{"compound": "low-density a-InGaZnO4 (ρ = 5.24 g/cm³)", "system": "Zn atom (bonded to 4 O; 3.82 Å from the defect) at interstitial H (charge +1; as a hydroxyl; nearest metals Zn at 2.6 Å, Zn at 2.6 Å, In at 2.8 Å, In at 2.9 Å and Ga at 3.2 Å)", "method": "LAK on r2SCAN geometries", "remark": "such values missed their lab check; a learned potential made the glass", "⁶⁷Zn quadrupole coupling C_Q (eQV_zz/h) [MHz]": -25.6}